Simulation summary

When ordered AlP0.5As0.5 (space group Cm) (+1.6% biaxial strain in the (001) plane, other dimensions held) is calculated with DFT (PBE), the mean distance to the nearest neighbour is 2.432 Å, the shortest distance from P to its first shell of neighbours is 2.410 Å and the longest distance from P to its first shell of neighbours is 2.433 Å.
When In1 Sc1 Sn1 (space group F-43m) (on the lattice of ScAuSn) is calculated with DFT (PBE), the mean distance to the nearest neighbour is 2.817 Å and the mean distance from the In site to its 8 nearest neighbours is 2.817 Å.
When Pd1 Pt1 Si1 (space group Amm2) (+1.6% biaxial strain in the (001) plane, other dimensions held) is calculated with DFT (PBEsol), the mean distance to the nearest neighbour is 2.454 Å, the shortest distance from Pd to its first shell of neighbours is 2.400 Å and the longest distance from Pd to its first shell of neighbours is 2.882 Å.
We ran DFT (PBEsol) on Ru2TaSn (space group Fm-3m) (on the lattice of Ru2FeSn) and found that its mean distance to the nearest neighbour is 2.662 Å and its mean distance from the Ta site to its 8 nearest neighbours is 2.662 Å.
We ran DFT (r2SCAN) on rubidium-intercalated graphite (RbC8) (+2.4% uniaxial strain along [010], other dimensions held) and found that its mean distance to the nearest neighbour is 1.629 Å, its shortest distance from Rb to its first shell of neighbours is 3.166 Å and its longest distance from Rb to its first shell of neighbours is 3.187 Å.
We ran DFT (PBEsol) on RuRh (space group P3m1) (on the lattice of RuCo) and found that its mean distance to the nearest neighbour is 2.507 Å and its mean distance from the Rh site to its 12 nearest neighbours is 2.571 Å.
When Mn2AuAl (space group P4/mmm) (on the lattice of Mn2AuZn) is calculated with DFT (PBEsol), the mean distance to the nearest neighbour is 2.662 Å and the mean distance from the Al site to its 14 nearest neighbours is 2.836 Å.
When BaAl2HfO6 (space group R32) (on the lattice of BaAl2TiO6) is calculated with DFT (PBEsol), the mean distance to the nearest neighbour is 1.988 Å and the mean distance from the Hf site to its 3 nearest neighbours is 2.035 Å.
We ran DFT (PBEsol) on LaAl2 (lanthanum dialuminide) (space group Fd-3m) (on the lattice of ScAl2) and found that its mean distance to the nearest neighbour is 2.814 Å and its mean distance from the La site to its 16 nearest neighbours is 3.155 Å.
We ran DFT (PBEsol) on InSe (indium monoselenide) (space group Fm-3m) (on the lattice of InTe) and found that its mean distance to the nearest neighbour is 3.079 Å and its mean distance from the Se site to its 6 nearest neighbours is 3.079 Å.
We ran DFT (r2SCAN) on Mg2 Pd1 Pt1 (space group Fm-3m) (+1% uniaxial strain along [111], other dimensions held) and found that its mean distance to the nearest neighbour is 2.724 Å, its shortest distance from Pt to its first shell of neighbours is 2.724 Å and its longest distance from Pt to its first shell of neighbours is 2.748 Å.
When BaPbP (space group P-6m2) (on the lattice of SrPbP) is calculated with DFT (PBE), the mean distance to the nearest neighbour is 3.066 Å and the mean distance from the Ba site to its 12 nearest neighbours is 3.559 Å.